At the r²SCAN+rVV10 level, monoclinic TlGeCl$_3$ (Pc, #7) shows a volume of 28.4 Å³/atom.
At the DFT (PBEsol) level, monoclinic intermetallic LaNi$_2$In$_2$ (C2/m, #12) shows a volume of 19.9 Å³/atom.
According to r2SCAN meta-GGA, monoclinic GaZn$_2$Sr$_2$LiN$_4$ (P2$_1$, #4) has a volume of 13.2 Å³/atom.
At the r²SCAN+rVV10 level, orthorhombic intermetallic Pd$_3$Cu$_2$Au$_4$Sn (Pmmm, #47) shows a volume of 15.5 Å³/atom.
At the r2SCAN meta-GGA level, MgRu4Ga12 (Amm2) shows a volume of 16.8 Å³/atom.
According to r2SCAN meta-GGA, orthorhombic protactinium vanadium oxide (PaVO$_5$) (Pnma, #62) has a volume of 16.8 Å³/atom.
According to r2SCAN meta-GGA, hexagonal lithium molybdenum nitride (LiMo$_2$N$_3$) (P6$_3$22, #182) has a volume of 9.6 Å³/atom.
At the r2SCAN meta-GGA level, cubic manganese arsenide (Mn$_5$As$_4$) (P$\bar{4}$3m, #215) shows a volume of 17.9 Å³/atom.
According to r²SCAN+U, Co2O3 (C2/m) has a volume of 9.7 Å³/atom.
According to r2SCAN meta-GGA, rhombohedral rhenium cobalt silicide (Re$_3$CoSi$_4$) (R3, #146) has a volume of 13.0 Å³/atom.
At the r2SCAN meta-GGA level, orthorhombic Zr$_3$AlSi$_2$Se$_2$S (Pmmn, #59) shows a volume of 18.5 Å³/atom.
At the r²SCAN+U level, triclinic Ba$_3$Ni$_6$V$_2$O$_{24}$As$_4$ (P1, #1) shows a volume of 12.8 Å³/atom.